Calculations on a C atom (in C6H6N; bonded to N and 2 C) of reacted aniline (split into C6H6N (on Si) and H (on N)) on clean β-Si3N4(10-10) surface (0.76 nm⁻² coverage) with r2SCAN on r2SCAN+rVV10 geometries (remark: other products may be lower) yield a Bader charge of C (ground state) of 0.36 e.
With r2SCAN on r2SCAN+rVV10 geometries, we obtain for a C atom (in C5O5W; bonded to O and W; one of 3 alike) of the adsorbed product of the step W(CO)6 → W(CO)5* + CO* on bare Ru(0001) (coverage 0.99 per nm²) (remark: the product may have lower forms) a Bader charge of C (ground state) of 0.90 e, a Bader charge of C (with the core hole, counting its charge) of 0.26 e, an adsorbate's gain of Bader electrons with the core hole (which overstates the charge transfer) of 0.92 and a range of the initial-state C 1s shifts over the like atoms (highest less lowest) of 0.14 eV.
Calculations on a C atom (in a molecule with no bond to the surface; bonded to 3 H and C; one of 3 alike) of intact adsorbed NEt3 on Si(100)-(2×1):H,OH with one of each on every dimer and all OH along the same edge of the row (0.85 nm⁻² coverage) with r2SCAN on r2SCAN+rVV10 geometries (remark: the surface is metastable, as it has a lower form) yield a Bader charge of C (ground state) of 0.03 e, a Bader charge of C (with the core hole, counting its charge) of -1.10 e, an adsorbate's gain of Bader electrons with the core hole (which overstates the charge transfer) of 0.07 and a range of the initial-state C 1s shifts over the like atoms (highest less lowest) of 0.06 eV.
With r2SCAN on r2SCAN+rVV10 geometries, we obtain for a C atom (bonded to O and 2 C; one of 2 alike) of intact adsorbed hexafluoroacetylacetone (enol) on a-Al2O3 with F coverage of 7.2 nm⁻² (0.90 nm⁻² coverage) (remark: one small patch, and a learned potential made the glass; the surface is metastable, as it has a lower form) a Bader charge of C (ground state) of 0.77 e and a range of the initial-state C 1s shifts over the like atoms (highest less lowest) of 0.21 eV.
With r2SCAN on r2SCAN+rVV10 geometries, we obtain for a C atom (in C4H10Al; bonded to 2 H, C and Al; C-C 1.54 Å, C-Al 1.97 Å) of reacted AlEt3 (split into C4H10Al (on O) and C2H5 (on Zn)) on hydroxylated (0001) surface of wurtzite ZnO with 5.6 bridging OH groups per nm² (0.92 nm⁻² coverage) (remark: the slab has an unscreened polarization field; other products may be lower) a Bader charge of C (ground state) of -0.61 e, a Bader charge of C (with the core hole, counting its charge) of -1.29 e and an adsorbate's gain of Bader electrons with the core hole (which overstates the charge transfer) of 0.17.
Calculations on a C atom (in a molecule with no bond to the surface; bonded to 3 H and C) of intact adsorbed Si(nPr)Cl3 on bare Cu(111) (coverage 1.14 per nm²) with r2SCAN on r2SCAN+rVV10 geometries (remark: at best metastable, as a reacted form is lower) yield a Bader charge of C (ground state) of 0.03 e, a Bader charge of C (with the core hole, counting its charge) of -1.11 e and an adsorbate's gain of Bader electrons with the core hole (which overstates the charge transfer) of 0.30.
Calculations on a C atom (bonded to H, 2 C and Hf; one of 5 alike) of intact adsorbed HfCp(NMe2)3 on clean Ge(100)-p(2×2) with buckled dimers (0.78 nm⁻² coverage) with r2SCAN on r2SCAN+rVV10 geometries (remark: partly dissociated, with a bond stretched by over 18%; less sure, as electrons probably drifted into a level that the hole pulls down) yield a Bader charge of C (with the core hole, counting its charge) of -1.30 e and an adsorbate's gain of Bader electrons with the core hole (which overstates the charge transfer) of 0.34.
Calculations on a C atom (in C6H18N3Sn; bonded to 3 H and N; one of 6 alike) of reacted Sn(NMe2)4 (split into C6H18N3Sn (on Ge and Si) and C2H6N (on Si)) on clean Si0.5Ge0.5(100)-p(2×2) with buckled dimers (0.82 nm⁻² coverage) with r2SCAN on r2SCAN+rVV10 geometries (remark: one random arrangement of the alloy; other products may be lower) yield a Bader charge of C (ground state) of 0.41 e, a Bader charge of C (with the core hole, counting its charge) of -0.73 e, an adsorbate's gain of Bader electrons with the core hole (which overstates the charge transfer) of 0.18 and a range of the initial-state C 1s shifts over the like atoms (highest less lowest) of 0.43 eV.
With r2SCAN on r2SCAN+rVV10 geometries, we obtain for a C atom (in C4H13HfN2O; bonded to 3 H and N; one of 4 alike) of the adsorbed product of the step O-Hf(NMe2)3* + H2O → O-Hf(NMe2)2(OH)* + HNMe2 (earlier: Hf(NMe2)4 binds at O-H and loses NMe2 as HNMe2) on OH-terminated m-ZrO2(-111) (4.5 bridging OH nm⁻²) (0.75 nm⁻² coverage) (remark: the product may have lower forms) a Bader charge of C (ground state) of 0.35 e, a Bader charge of C (with the core hole, counting its charge) of -0.77 e, an adsorbate's gain of Bader electrons with the core hole (which overstates the charge transfer) of 0.15 and a range of the initial-state C 1s shifts over the like atoms (highest less lowest) of 0.24 eV.
Calculations on a C atom (bonded to O and 2 C; one of 2 alike) of intact adsorbed acetylacetone (enol) on hydroxylated monoclinic HfO2(-111), with 2.3 terminal OH, 2.3 bridging OH and 2.3 H2O per nm² (coverage 0.76 per nm²) with r2SCAN on r2SCAN+rVV10 geometries (remark: at best metastable, as a reacted form is lower; less sure, as electrons probably drifted into a level that the hole pulls down) yield a Bader charge of C (with the core hole, counting its charge) of -0.31 e and an adsorbate's gain of Bader electrons with the core hole (which overstates the charge transfer) of 0.31.
Calculations on a C atom (bonded to 2 H, C and Al) of intact adsorbed AlEt3 on TaN(100) (cubic, clean, distorted) (0.65 nm⁻² coverage) with r2SCAN on r2SCAN+rVV10 geometries (remark: the thin slab distorts; the surface is metastable, as it has a lower form) yield a Bader charge of C (ground state) of -0.61 e.
Calculations on a defect pair of Ti at the Si position and F at the C position in 4H-silicon carbide (4H, q = +3, C site (4 × Si at 1.88–1.90 Å) + Si site (4 × C at 1.88–1.89 Å)) with r²SCAN yield a Bader charge of C (mean over 2 atoms 2.5 Å from the defect's centre) of -2.44 e, a Bader charge of Si (one atom 2.5 Å from the defect's centre) of 2.77 e, a Bader charge of C (one atom 2.6 Å from the defect's centre) of -2.43 e, a Bader charge of Si (mean over 2 atoms 2.7 Å from the defect's centre) of 2.66 e, a Bader charge of C (one atom 3.0 Å from the defect's centre) of -2.71 e and a Bader charge of C (mean over 2 atoms 3.1 Å from the defect's centre) of -2.73 e.
Calculations on a C atom (in C2H3Cl2HfO2; bonded to 2 O and C) of the adsorbed product of the step O-HfCl3* + AcOH → O-HfCl2(OAc)* + HCl (earlier: HfCl4 binds at O-H and loses Cl as HCl) on α-cristobalite SiO2(101) with 4.9 single silanols per nm² (coverage 0.61 per nm²) with r2SCAN on r2SCAN+rVV10 geometries (remark: the product may have lower forms; less sure, as electrons probably drifted into a level that the hole pulls down) yield a Bader charge of C (with the core hole, counting its charge) of 0.43 e and an adsorbate's gain of Bader electrons with the core hole (which overstates the charge transfer) of 0.14.
Calculations on a C atom (bonded to H, 2 C and Hf, and to Mo of the surface) of intact adsorbed HfCp(NMe2)3 on adsorbate-free Mo(110) (0.89 nm⁻² coverage) with r2SCAN on r2SCAN+rVV10 geometries (remark: partly dissociated, with a bond stretched by over 18%) yield a Bader charge of C (ground state) of -0.33 e, a Bader charge of C (with the core hole, counting its charge) of -1.21 e and an adsorbate's gain of Bader electrons with the core hole (which overstates the charge transfer) of 0.90.
Calculations on an interstitial C atom in hexagonal zirconium (P63/mmc) (most stable position, C coordination: 6 Zr) with r²SCAN yield a Bader charge of C of -2.23 e and a Bader volume of C of 13.8 Å³.
With r2SCAN on r2SCAN+rVV10 geometries, we obtain for a C atom (bonded to 3 H and C) of intact adsorbed (1,5-cyclooctadiene)(ethylcyclopentadienyl)iridium on Ir(111), with a quarter layer of O in fcc hollows (2×2) (coverage 0.98 per nm²) a Bader charge of C (ground state) of -0.03 e.